Computed values

* amorphous In-Ga-Zn oxide (In:Ga:Zn = 2:3:1), O atom (neighbours Ga at 1.79 Å (which has 4 O), In at 2.11 Å (5 O), In at 2.14 Å (6 O); 3.22 Å from the defect) at an O vacancy with one H 2.5 Å away (charge -1; as H on metal; the missing O was bonded to 2 Ga and 1 Zn; the metals nearest to the vacant site are Ga at 1.4 Å, Zn at 1.6 Å, Ga at 2.9 Å, Ga at 3.4 Å and Zn at 3.4 Å): r2SCAN meta-GGA (remark: not checked against measurements; a learned potential made the glass; metals trap two of the electrons, and in HSE06 such forms are almost never as stable as charge +1; without the cell's charged background, about 0.2 eV higher per unit of positive charge; with the core hole its sign may differ) initial-state contribution to the O 1s binding energy shift from the average over O atoms in the defect-free film -0.12 eV, change in the atom's initial-state O 1s binding energy on introducing the defect -0.88 eV